| formula | symmetry | case | theory | calculated band gap [eV] |
|---|---|---|---|---|
| HfTiMo2Si4 | C2/m | (100) surface, 6.3 Å film | r²SCAN | 0.00 |